Simulation summary

CuV<sub>4</sub>O<sub>11</sub> [Cm, #8]; DFT-r2SCAN; hole mass (along b): 3.5 m_e; hole mass (at 32° from the normal to the bc plane): 18 m_e
Sc<sub>3</sub>CrO<sub>6</sub> [R-3, #148]; r²SCAN+U; hole mass (in the ab plane): 4.8 m_e; hole mass (along c): 5.3 m_e
RbLi6IrO6 [R-3m]; DFT-r2SCAN; hole mass (in the ab plane): 14 m_e; hole mass (along c): 7.9 m_e
TaOBr3 [C2/m]; r²SCAN+rVV10; hole mass (along b): 0.67 m_e; hole mass (at 12° from [101]): 9.7 m_e; hole mass (at 3° from [10−1]): 14 m_e
Mg<sub>3</sub>B<sub>7</sub>O<sub>13</sub>F boracite; DFT-r2SCAN; hole mass (in the ab plane): 7.6 m_e; hole mass (along c): 2.8 m_e
layered perovskite neodymium dititanate; DFT-r2SCAN; hole mass (at 9° from the normal to the ab plane): 2.0 m_e; hole mass (at 9° from a): 3.1 m_e; hole mass (along b): 6.0 m_e
Rb2KLiBr4 [Imma]; r²SCAN+rVV10; hole mass (along c): 3.2 m_e; hole mass (along a): 3.3 m_e; hole mass (along b): 3.6 m_e
SrC<sub>2</sub> (strontium acetylide) [C2/m, #12]; DFT-r2SCAN; hole mass (at 4° from the normal to the ab plane): 4.4 m_e; hole mass (at 4° from a): 6.4 m_e; hole mass (along b): 11 m_e
CsYMnSe3 [Cmcm]; r²SCAN+rVV10; hole mass (along b): 2.5 m_e; hole mass (along c): 4.8 m_e; hole mass (along a): 5.7 m_e
Mg<sub>4</sub>MnN<sub>4</sub> [P-1, #2]; DFT-r2SCAN; hole mass (at 9° from [01−1]): 0.64 m_e; hole mass (at 17° from [111]): 4.5 m_e; hole mass (at 15° from the normal to the bc plane): 12 m_e
Na<sub>2</sub>Ni(SeO<sub>4</sub>)<sub>2</sub>·2H<sub>2</sub>O [P-1, #2]; r²SCAN+U; hole mass (at 6° from [1−10]): 5.0 m_e; hole mass (at 10° from [110]): 10 m_e; hole mass (at 2° from the normal to the ab plane): 20 m_e
BaLa2IrO6(O2) [P2/m]; DFT-r2SCAN; hole mass (along b): 2.7 m_e; hole mass (at 10° from a): 3.0 m_e; hole mass (at 10° from the normal to the ab plane): 7.8 m_e